{"formula": "CGSe", "sg": "#31", "xc": "DFT-PBEsol", "DOS within ~0.2 eV of E_F [states/eV per atom]": 0.044}
{"formula": "CdSnS2", "sg": "#160", "case": "+1.5% uniaxial strain parallel to [1-100]", "xc": "PBE+D3(BJ)", "calculated minimum direct band gap [eV]": 0.705}